DFT (PBEsol) run on ordered Na0.5Li0.5NbO3 in R3 (remark: doubtful: it includes the strain energy of another functional's geometry) finished: energy of mixing from LiNbO3 and NaNbO3 in the R3c structure = 15.25 meV/atom